Computed values

| compound | space group | case | functional | remark | effective mass of electrons [m0] |
|---|---|---|---|---|---|
| YPS4 (yttrium thiophosphate) | #82 | - | PBE | - | 2.30 |
| Pb2ZrSnO6 | Amm2 | on the lattice of Pb2TiSnO6 | PBEsol | - | 0.31 |
| Al2 O6 Sr1 Zr1 | #121 | - | r²SCAN | - | 1.24 |
| F14 Ge1 Si1 Tl6 | #65 | at p = 6 GPa | PBEsol | doubtful | 0.47 |
| Ge3SSeTe | P3m1 | - | WC | - | 0.36 |
| O6 Pb1 Sr2 Zr1 | #87 | - | PBEsol | - | 0.39 |
| Al4 S1 Se1 Te2 | #156 | keeping the Ga4Te2SeS lattice | SCAN | - | 0.42 |
| Bi2 S1 Se1 Te1 | #160 | - | r2SCAN+D4 | doubtful | 0.18 |
| Al2 Bi1 O6 Y1 | #155 | - | PBE | - | 0.39 |
| Al1 O4 Rb1 Si1 | #173 | ε = +3% along [11-20], all other strain components zero | PBE | - | 0.46 |
| Ba2 Bi1 Nb1 O6 | #38 | - | r²SCAN | doubtful | 3.89 |
| In1 N2 Sc1 | #12 | +1% (001) biaxial strain | LDA | - | 0.46 |
| NaLiS2 | P63/mmc | -1.6% uniaxial strain along [1-100] | RPBE | doubtful: the differences between the cells may be largely numerical noise or rounding | 0.44 |
| Al1 Ga1 N2 | #156 | uniaxially strained by -1.5% along [1-100] | LDA | - | 0.25 |
| O6 Si2 Ti1 | #5 | -0.5% (100) biaxial strain | r²SCAN | doubtful | 6.70 |
| Sr3HfTi2O9 | P4/mmm | +0.5% biaxial strain in the (100) plane | PBEsol | - | 0.61 |